Task: estimate the MACE-MPA-0 (machine-learned potential) result for the point defect Li_Cd in Cd1 Na1 P1 [P63mc, #186] (1 in 8).
Answer: substitution energy -0.4 eV

Task: estimate the MACE-MPA-0+D3(BJ) (machine-learned potential) result for the point defect Y_Hf in Hf1 O4 Zr1 [Pban, #50] (1 in 4).
Answer: substitution energy 2.0 eV

Task: estimate the DFT (r2SCAN) result for the point defect Mo_Ta in C4 Nb3 Ta1 [Pmm2, #25] (1 in 4) (remark: doubtful: it includes the strain energy of another functional's geometry).
Answer: substitution energy 1.3 eV

Task: estimate the MACE-MPA-0 (machine-learned potential) result for the point defect Se_Te in B3 BeTe (1 in 16).
Answer: substitution energy -0.6 eV

Task: estimate the DFT (PBE) result for the point defect Hf_Sc in In1 N2 Sc1 [R-3m, #166] (1 in 7) (remark: doubtful).
Answer: substitution energy 0.9 eV

Q: What does rVV10 give for Sb substituting for Cu in SnCuO2 [P4mm] (1 in 8)?
A: The substitution energy is -2.0 eV.

Q: What does optB88-vdW give for Ti substituting for Zr in ZrN [P63/mmc] (1 in 18) (remark: doubtful: it includes the strain energy of another functional's geometry)?
A: The substitution energy is 0.6 eV.

Q: What does DFT (PBE) give for the point defect Al_Mg in Hf1 Mg1 O7 Si2 [C2, #5] (1 in 4)?
A: The substitution energy is 2.9 eV.

Task: estimate the DFT (r2SCAN) result for the point defect Br_Te in In1 Te1 [I4/mcm, #140] (under +1% of biaxial strain in the (001) plane, 1 in 16) (remark: doubtful).
Answer: substitution energy 0.0 eV

Task: estimate the DFT-LDA result for the point defect Zn_Ga (site 1 of 6) in As5 Ga6 P1 [P3m1, #156] (1 in 18) (remark: doubtful: it includes the strain energy of another functional's geometry).
Answer: substitution energy 0.6 eV

Q: What does DFT (PBEsol) give for the point defect As_Se in pyrite-type ZnSe2 [Pa-3, #205] (1 in 16)?
A: The substitution energy is 0.8 eV.

Task: estimate the SevenNet-0 (machine-learned potential) result for the point defect Ga_Zn (site 1 of 2) in Mg1 O3 Zn2 [P3m1, #156] (1 in 8).
Answer: substitution energy 0.0 eV

Task: estimate the DFT (PBE) result for Zn substituting for Ag in Ag2O [P42/nnm] (under -0.8% of biaxial strain in the (001) plane, 1 in 16) (remark: doubtful: it relaxed to a cell whose proportions differ from the given one's by over 8%).
Answer: substitution energy -1.2 eV

Q: What does PBE+D3(BJ) give for the point defect As_Sb in Au5 Sb1 [R32, #155] (1 in 4) (remark: doubtful: it includes the strain energy of another functional's geometry)?
A: The substitution energy is 0.3 eV.

Task: estimate the DFT (PBEsol) result for the point defect Si_P (next to 3 Ga and 1 In) in CuPt-ordered InGaP2 (under +1.5% of biaxial strain in the (0001) plane ({111} on the underlying cubic axes), 1 in 14) (remark: doubtful: it includes the strain energy of another functional's geometry).
Answer: substitution energy 1.6 eV

Q: What does DFT (PBE) give for As substituting for Si in CsCl-type RuSi [Pm-3m] (1 in 16) (remark: doubtful: it includes the strain energy of another functional's geometry)?
A: The substitution energy is 1.6 eV.